Simulation summary

TaTi2Sn2Se10 (C2/m, No. 12) by r²SCAN+D3(BJ) → volume 24 Å³ per atom